Computed values

* Ge1 La2 Si3 (space group Imm2): r2SCAN meta-GGA average Bader volume per La atom 22.8 Å3, average Bader volume per Ge atom 23.4 Å3, average Bader volume per Si atom 21.8 Å3
* Cd2 Cs3 Cu1 F9 (space group C2/m): r²SCAN+U average Bader volume per Cs atom 30.2 Å3, average Bader volume per Cu atom 9.2 Å3, average Bader volume per Cd atom 14.0 Å3, average Bader volume per F atom 14.0 Å3
* Ca1 Hf3 Se8 Ti1 (space group R-3m): r²SCAN+rVV10 average Bader volume per Ca atom 13.5 Å3, average Bader volume per Hf atom 13.2 Å3, average Bader volume per Ti atom 10.8 Å3, average Bader volume per Se atom 33.0 Å3
* Ag3Au4Ga (space group Immm): r2SCAN meta-GGA average Bader volume per Ag atom 16.6 Å3, average Bader volume per Au atom 19.0 Å3, average Bader volume per Ga atom 13.0 Å3
* Ag1 Cl6 Cs1 Np1 (space group Imma): r²SCAN+U average Bader volume per Cs atom 41.1 Å3, average Bader volume per Ag atom 24.9 Å3, average Bader volume per Np atom 18.5 Å3, average Bader volume per Cl atom 34.6 Å3
* Hf4 Mn1 Zn3 (space group P4/mmm): r2SCAN meta-GGA average Bader volume per Hf atom 15.8 Å3, average Bader volume per Mn atom 17.8 Å3, average Bader volume per Zn atom 18.7 Å3
* Cl5 Fr2 O1 Ta1 (space group I4mm): r²SCAN+rVV10 average Bader volume per Fr atom 40.5 Å3, average Bader volume per Ta atom 10.8 Å3, average Bader volume per O atom 20.3 Å3, average Bader volume per Cl atom 30.9 Å3
* Al2 Ca1 Mg1 Pt2 (space group P-3m1): r2SCAN meta-GGA average Bader volume per Ca atom 14.1 Å3, average Bader volume per Mg atom 5.5 Å3, average Bader volume per Pt atom 37.2 Å3, average Bader volume per Al atom 9.8 Å3
* TiMn5Rh6 (space group Cmmm): r2SCAN meta-GGA average Bader volume per Ti atom 8.9 Å3, average Bader volume per Mn atom 10.5 Å3, average Bader volume per Rh atom 17.8 Å3
* LaPdAs2 (space group Cmcm): r2SCAN meta-GGA average Bader volume per La atom 22.6 Å3, average Bader volume per Pd atom 18.9 Å3, average Bader volume per As atom 22.7 Å3
* C$_{21}$H$_{14}$F$_2$OS (space group P2$_1$): r²SCAN+rVV10 average Bader volume per C atom 10.5 Å3, average Bader volume per H atom 6.2 Å3, average Bader volume per O atom 14.6 Å3, average Bader volume per S atom 26.7 Å3, average Bader volume per F atom 16.6 Å3
* Ga3 La6 Zn1 (space group P2$_1$/m): r2SCAN meta-GGA average Bader volume per La atom 26.9 Å3, average Bader volume per Zn atom 30.2 Å3, average Bader volume per Ga atom 30.7 Å3
* Cs1 S2 Tb1 (space group P6$_3$/mmc): r²SCAN+rVV10 average Bader volume per Cs atom 34.9 Å3, average Bader volume per Tb atom 16.4 Å3, average Bader volume per S atom 31.9 Å3
* Ni3 Zn1 (space group Pm-3m): r2SCAN meta-GGA average Bader volume per Ni atom 11.2 Å3, average Bader volume per Zn atom 10.4 Å3
* C$_{12}$H$_7$BrN$_2$O$_2$S (space group P-1): r²SCAN+rVV10 average Bader volume per C atom 9.3 Å3, average Bader volume per H atom 6.3 Å3, average Bader volume per O atom 18.6 Å3, average Bader volume per N atom 14.1 Å3, average Bader volume per S atom 23.5 Å3, average Bader volume per Br atom 34.2 Å3
* Am2 B1 I1 N2 (space group P2$_1$/m): r2SCAN meta-GGA average Bader volume per Am atom 24.0 Å3, average Bader volume per B atom 3.8 Å3, average Bader volume per N atom 19.4 Å3, average Bader volume per I atom 44.5 Å3